Simulation summary

amorphous InGaZnO4, O atom (bonded to 2 Ga and 1 Zn; 2.99 Å from the defect) at interstitial H (charge -1; as a hydroxyl; nearest metals Ga at 2.2 Å, Zn at 2.3 Å, Ga at 2.7 Å, Ga at 2.7 Å and In at 3.0 Å) by HSE06 on r²SCAN geometries (remark: such values missed their lab check; a learned potential made the glass; metals trap two of the electrons, and in HSE06 such forms are almost never as stable as charge +1) -> C_Q (e²qQ/h) of ¹⁷O 3.40 MHz